Calculated properties

Formula; Space group; System; Method; Result; measured
Mg₇Pr₂₄Pt; No. 123; -; DFT (r2SCAN); "ρ 6.08 g/cm³; decomposition energy (negative if stable) 85 meV per atom; total density of states (TDOS) at EF 1.14 per eV per atom"; -
ordered In₀.₇₅Ga₀.₂₅Bi; No. 121; -; r2SCAN+rVV10; "ρ 7.18 g/cm³; decomposition energy (negative if stable) 6 meV per atom; cohesive energy Ec 2.67 eV/atom; total density of states (TDOS) at EF 0.03 per eV per atom"; -
Cu₄S₄Zr; No. 121; -; DFT (r2SCAN); "ρ 4.77 g/cm³; decomposition energy (negative if stable) 59 meV per atom; cohesive energy Ec 4.37 eV/atom"; -
Sc₅Sn₄; No. 62; -; DFT (r2SCAN); "ρ 5.44 g/cm³; decomposition energy (negative if stable) 3 meV per atom; cohesive energy Ec 4.42 eV/atom; total density of states (TDOS) at EF 0.50 per eV per atom"; -
Cd₇Tb₂; No. 164; -; DFT (r2SCAN); "ρ 8.97 g/cm³; decomposition energy (negative if stable) 48 meV per atom; total density of states (TDOS) at EF 0.35 per eV per atom"; -
Cl₁₀Cs₄Mg₃; No. 64; -; r2SCAN+rVV10; "ρ 3.21 g/cm³; decomposition energy (negative if stable) 5 meV per atom; cohesive energy Ec 3.62 eV/atom"; -
alpha-Gd₂Mo₃O₁₂; -; -; r2SCAN+U+rVV10; "ρ 5.74 g/cm³; decomposition energy (negative if stable) -29 meV per atom"; Gd2Mo3O12 (phase not stated): density = 4.6 g/cm³
Cs₂Mg₃P₄Sn; No. 8; -; r2SCAN+rVV10; "ρ 3.50 g/cm³; decomposition energy (negative if stable) 15 meV per atom; cohesive energy Ec 3.13 eV/atom"; -
Ta2VS6; Cm; -; r2SCAN+rVV10; "ρ 5.82 g/cm³; decomposition energy (negative if stable) 17 meV per atom; cohesive energy Ec 5.62 eV/atom"; -
Cu3Sn; P63/mmc; -; DFT (r2SCAN); "ρ 9.13 g/cm³; decomposition energy (negative if stable) 25 meV per atom; total density of states (TDOS) at EF 0.24 per eV per atom"; Cu3Sn (phase not stated): density = 8.9 g/cm³ (298 K)
M-O₄SmTa; -; -; hybrid DFT (HSE06); "ρ 8.52 g/cm³; decomposition energy (negative if stable) 6 meV per atom"; density = 8.55 g/cm³ (X-ray diffraction)
AsS₄Sc₅; No. 71; -; r2SCAN+rVV10; "ρ 3.93 g/cm³; decomposition energy (negative if stable) 12 meV per atom; cohesive energy Ec 5.69 eV/atom; total density of states (TDOS) at EF 0.47 per eV per atom"; -
IrLa₃O₁₈Si₆; No. 143; -; DFT (r2SCAN); "ρ 4.59 g/cm³; decomposition energy (negative if stable) 126 meV per atom; cohesive energy Ec 6.48 eV/atom"; -
CsLiTe₂Zn; No. 119; -; r2SCAN+rVV10; "ρ 4.98 g/cm³; decomposition energy (negative if stable) -39 meV per atom; cohesive energy Ec 2.87 eV/atom"; -
Nb₂Te₃; No. 12; -; DFT (r2SCAN); "ρ 6.97 g/cm³; decomposition energy (negative if stable) 28 meV per atom; cohesive energy Ec 4.46 eV/atom; total density of states (TDOS) at EF 0.41 per eV per atom"; -
AgCd₂Li₉; No. 2; -; r2SCAN+rVV10; "ρ 3.07 g/cm³; decomposition energy (negative if stable) 8 meV per atom; cohesive energy Ec 1.83 eV/atom; total density of states (TDOS) at EF 0.33 per eV per atom"; -
Ge₃₂O; No. 5; ISPIN = 1; DFT (r2SCAN); "ρ 5.22 g/cm³; cohesive energy Ec 3.89 eV/atom"; -
AuCu3-type Ga₃Sc; -; -; DFT (LDA); "ρ 6.62 g/cm³; decomposition energy (negative if stable) -79 meV per atom; total density of states (TDOS) at EF 0.43 per eV per atom"; -
ordered CuGaTe₁.₅S₀.₅; No. 5; -; r2SCAN+rVV10; "ρ 5.75 g/cm³; decomposition energy (negative if stable) 29 meV per atom; cohesive energy Ec 3.49 eV/atom"; -
Ag2Ga2SeS3; C2; -; r2SCAN+rVV10; "ρ 5.01 g/cm³; decomposition energy (negative if stable) 3 meV per atom; cohesive energy Ec 3.63 eV/atom"; -
Fe3Co5; Cmmm; -; DFT (r2SCAN); "ρ 8.49 g/cm³; decomposition energy (negative if stable) 15 meV per atom; cohesive energy Ec 4.85 eV/atom; total density of states (TDOS) at EF 0.68 per eV per atom"; -
Pd₁₅Se₃₂Ti; No. 1; -; DFT (r2SCAN); "ρ 6.88 g/cm³; decomposition energy (negative if stable) 44 meV per atom; cohesive energy Ec 3.41 eV/atom; total density of states (TDOS) at EF 0.18 per eV per atom"; -
CdPt₃; No. 65; -; DFT (r2SCAN); "ρ 18.10 g/cm³; decomposition energy (negative if stable) -6 meV per atom; cohesive energy Ec 4.75 eV/atom; total density of states (TDOS) at EF 0.79 per eV per atom"; -
BeS₂Zn; No. 160; -; DFT (r2SCAN); "ρ 3.39 g/cm³; decomposition energy (negative if stable) 51 meV per atom; cohesive energy Ec 3.85 eV/atom"; -
ordered Hf₀.₇₅Zr₀.₂₅C; No. 221; -; r2SCAN+rVV10; "ρ 11.15 g/cm³; decomposition energy (negative if stable) 4 meV per atom; cohesive energy Ec 8.21 eV/atom; total density of states (TDOS) at EF 0.12 per eV per atom"; -
Y2Ta3Ge4; P21/c; -; DFT (r2SCAN); "ρ 10.03 g/cm³; decomposition energy (negative if stable) -44 meV per atom; cohesive energy Ec 6.00 eV/atom; total density of states (TDOS) at EF 0.43 per eV per atom"; -
Ir₆O₃₆PrY₁₇; No. 1; -; r2SCANh; "ρ 6.87 g/cm³; decomposition energy (negative if stable) 61 meV per atom"; -
ordered ZnSe₀.₈S₀.₂; No. 82; -; r2SCAN+rVV10; "ρ 5.14 g/cm³; decomposition energy (negative if stable) 3 meV per atom; cohesive energy Ec 3.07 eV/atom"; -